crystal & space group & system & theory & remark & W 4f core-level shift relative to the perfect crystal [eV] \\
\hline
tungstenite (tungsten disulfide) & P6_3/mmc & Va_S–Va_W, 2H polytype, at the measured lattice, charge -2, atom: W with 5 S at 2.27 to 2.40 Å, 2.4 Å from the defect & HSE06 ΔSCF on r²SCAN geometries & such values missed their lab check, which had only other elements; the ground state's spin is unsure & -1.30 \\